First-principles data

mBEEF run on Li3CuCl4 (space group I-42m) finished: calculated electronic band gap = 3.5 eV